Mo self-diffusion along the Σ11 (113)[1-10] symmetric tilt grain boundary in bcc Mo; r2SCAN (remark: this method missed its lab check); E_m(V_Mo) along [1-10]: 1.16 eV; E_m(V_Mo) along [33-2]: 1.16 eV; E_m(Mo_i) along [1-10], self-interstitial: 0.87 eV; E_m(Mo_i) along [33-2], self-interstitial: 1.12 eV